Calculated properties

Cd2HgSeTe2(010) surface in Cmc21, No. 36, film thickness 3.9 Å | HSE06 | mean nearest-neighbour distance 2.659 Å | z_max − z_min of the slab's atomic positions 2.163 Å | smallest interatomic separation 2.598 Å